Computed values

Crystal, Space group, Case, Method, Remark, Result, observed
PaAl3, Pm-3m, -, r²SCAN, -, spin polarization P of the electric current (P < 0 for minority spin) 0.00 %; ħω_p (minimum over directions) 5.94 eV; maximum plasma frequency over all directions 5.94 eV; product of bulk resistivity and electron mean free path 7.4 10⁻¹⁶ Ω m²; minimum ρλ over the transport axes 7.4 10⁻¹⁶ Ω m²; worst-axis ρλ product 7.4 10⁻¹⁶ Ω m², -
pucherite (BiO₄V), -, -, r²SCAN, -, surface energy weighted by Wulff facet area fractions 0.44 J/m²; Wulff area fraction of the main facet family 37 %; degree of flatness of the equilibrium particle shape 1.31; Wulff shape elongation 1.05; sphericity Ψ of the equilibrium particle shape 0.89; 5 nm particle formation energy -2.059 eV/atom, -
cubic Ag₂PPt₃, "P4₃32, No. 212", -, RPBE, −0.66 eV on another face, H adsorption energy minus OH adsorption energy (RPBE) -0.12 eV, -
monoclinic Co₁₂Cu₂Pd, "C2/m, No. 12", -, r²SCAN, the magnetic order is undecided, total magnetic moment per atom 1.5 Bohr magnetons per atom, -
monoclinic K₃Po₂Sc₃Se₄, "C2/m, No. 12", -, r²SCAN, -, volume per atom 29 A^3/atom, -
chalcopyrite As₂MgSn, -, -, HSE, -, calculated minimum direct energy gap 1.30 eV, -
rhombohedral Ba₃BeO₄, "R3̄c, No. 167", -, HSE, -, calculated bandgap 4.3 eV, -
(210) orthorhombic H₄MgRb₂ surface, "Pnma, No. 62", -, r²SCAN, -, surface energy γ 0.2 J/m², -
orthorhombic AlNiTa, "Imma, No. 74", -, r²SCAN, -, E_f -0.5 eV/atom, -
NiBi, Pmma, -, r²SCAN+rVV10, -, E_f 0.1 eV/atom, NiBi (P63/mmc): formation enthalpy -1.85 kcal/mol (298 K)
(001) monoclinic CaCoSi₂ surface, "P2₁/m, No. 11", no spin, r²SCAN, -, surface energy γ 1.2 J/m², -
orthorhombic HfSbSeSi₄TiZr, "Pmm2, No. 25", -, r²SCAN, -, calculated bandgap 0.0 eV, -